DFT results

We ran PBEsol (partly with r²SCAN force constants) + T-matrix and Boltzmann transport on Y_Ga in IGZO (ZnInGaO4) (R3m, No. 160) (RTA, T = 300 K, defect concentration 1×10²⁰ cm⁻³, charge state 0, ordered model) (remark: the same calculation in r2SCAN missed its lab check; the real, disordered material conducts heat much less well) and found that its phonon frequency (below which 50% of the heat is carried) is 1.5 THz and its phonon mean free path (below which 50% of the heat is carried) is 230 nm.
When interstitial Cl in wurtzite AlN (P63mc) (charge +1, no free-carrier scattering, 1e20 defects/cm³, 300 K, relaxation-time approximation) is calculated with r²SCAN + T-matrix and Boltzmann transport (remark: this method missed its lab check on dopants that give free carriers; the defect's scattering is probably a little low), the phonon frequency (below which 50% of the heat is carried) is 2.9 THz and the phonon mean free path (below which 50% of the heat is carried) is 550 nm.
When interstitial As in zinc-blende BP (F-43m) (charge -1, no free-carrier scattering, 1e20 defects/cm³, 300 K, relaxation-time approximation) is calculated with r²SCAN + T-matrix and Boltzmann transport (remark: this method missed its lab check on dopants that give free carriers), the phonon frequency (below which 50% of the heat is carried) is 2.7 THz and the phonon mean free path (below which 50% of the heat is carried) is 540 nm.
We ran r²SCAN + T-matrix and Boltzmann transport on Cd on Mg's site in MgO (Fm-3m) (neutral, 1e20 defects/cm³, 300 K, relaxation-time approximation) (remark: this method missed its lab check) and found that its phonon frequency (below which 50% of the heat is carried) is 6.8 THz and its phonon mean free path (below which 50% of the heat is carried) is 24 nm.
We ran r²SCAN + T-matrix and Boltzmann transport on Li_i in zinc-blende gallium monoarsenide (+1 charge state, 1 × 10²⁰ defects per cm³, at 300 K within the relaxation time approximation, excluding scattering by free carriers) (remark: this method missed its lab check on dopants that give free carriers; the defect's scattering is probably a little low) and found that its phonon frequency (below which 50% of the heat is carried) is 1.6 THz and its phonon mean free path (below which 50% of the heat is carried) is 240 nm.
We ran r²SCAN + T-matrix and Boltzmann transport on Ta_C in β-carborundum (1E20 defects/cm3 of charge +1, Ta relaxes away from the ideal site, no phonon scattering by carriers, single-mode RTA, 300 K) (remark: this method missed its lab check on dopants that give free carriers; the defect's scattering is probably a little low; may not be converged in the phonon mesh) and found that its phonon frequency (below which 50% of the heat is carried) is 1.9 THz and its phonon mean free path (below which 50% of the heat is carried) is 1400 nm.
We ran HSE06 (partly with r²SCAN force constants) + T-matrix and Boltzmann transport on phosphorus vacancies in zinc-blende indium monophosphide (F-43m, No. 216) (+3 charge state, 1 × 10²⁰ defects per cm³, at 300 K within the relaxation time approximation, excluding scattering by free carriers) (remark: the same calculation in r2SCAN missed its lab check on dopants that give free carriers; the defect's scattering is probably a little low; a lower structure may have been missed; this charge state may not be the stable one) and found that its phonon frequency (below which 50% of the heat is carried) is 0.78 THz and its phonon mean free path (below which 50% of the heat is carried) is 530 nm.
We ran r²SCAN + T-matrix and Boltzmann transport on Sn_P in zinc-blende gallium monophosphide (-1 charge state, 1 × 10²⁰ defects per cm³, at 300 K within the relaxation time approximation, excluding scattering by free carriers) (remark: this method missed its lab check on dopants that give free carriers; the defect's scattering is probably a little low) and found that its phonon frequency (below which 50% of the heat is carried) is 1.4 THz and its phonon mean free path (below which 50% of the heat is carried) is 470 nm.
When W_Hf in monoclinic hafnium dioxide (+2 charge state, 1 × 10²⁰ defects per cm³, at 300 K within the relaxation time approximation, excluding scattering by free carriers) is calculated with r²SCAN + T-matrix and Boltzmann transport (remark: this method missed its lab check on dopants that give free carriers; the defect's scattering is probably a little low; the change in the bonds probably reaches beyond the atoms calculated; the host's anharmonic force constants fit less well than usual), the phonon frequency (below which 50% of the heat is carried) is 2.2 THz and the phonon mean free path (below which 50% of the heat is carried) is 42 nm.
We ran PBEsol (partly with r²SCAN force constants) + T-matrix and Boltzmann transport on interstitial As in bixbyite In2O3 (Ia-3) (charge +3, no free-carrier scattering, 1e20 defects/cm³, 300 K, relaxation-time approximation) (remark: the same calculation in r2SCAN missed its lab check on dopants that give free carriers; the defect's scattering is probably a little low; rough, as an atom is too loosely held to be harmonic) and found that its phonon frequency (below which 50% of the heat is carried) is 1.9 THz and its phonon mean free path (below which 50% of the heat is carried) is 20 nm.
When C_i in sapphire (aluminium oxide) (+4 charge state, 1 × 10²⁰ defects per cm³, at 300 K within the relaxation time approximation, excluding scattering by free carriers) is calculated with PBEsol (partly with r²SCAN force constants) + T-matrix and Boltzmann transport (remark: the same calculation in r2SCAN missed its lab check on dopants that give free carriers; the defect's scattering is probably a little low), the phonon frequency (below which 50% of the heat is carried) is 3.8 THz and the phonon mean free path (below which 50% of the heat is carried) is 73 nm.
We ran r²SCAN + T-matrix and Boltzmann transport on H_C in carbon (C) (Fd-3m, No. 227) (charge state 0, 1 unpaired spin, H displaced from the lattice site, defect density 1e20 cm⁻³, RTA at 300 K) (remark: this method missed its lab check; leaves out scattering by the defect's spin or reorientation) and found that its phonon frequency (below which 50% of the heat is carried) is 6.1 THz and its phonon mean free path (below which 50% of the heat is carried) is 1100 nm.